PBEsol predicts that CoPtAl2 in P21 has a shortest Co–neighbor distance in the first coordination shell of 2.409 Å and a maximum distance from Co to its first-shell neighbors of 2.922 Å.
r2SCAN gives Co3CuAl4 in P2/m, No. 10 a shortest Co–neighbor distance in the first coordination shell of 2.395 Å and a maximum distance from Co to its first-shell neighbors of 2.919 Å.
r2SCAN predicts that CoNiCu4Al4 in Cm has a shortest Co–neighbor distance in the first coordination shell of 2.408 Å and a maximum distance from Co to its first-shell neighbors of 2.721 Å.
r2SCAN gives PdCo3SiGe3 in Cm, No. 8 a shortest Co–neighbor distance in the first coordination shell of 2.219 Å and a maximum distance from Co to its first-shell neighbors of 2.795 Å.
r2SCAN gives Y2Co2CIn2 in C2/m a shortest Co–neighbor distance in the first coordination shell of 1.755 Å and a maximum distance from Co to its first-shell neighbors of 1.755 Å.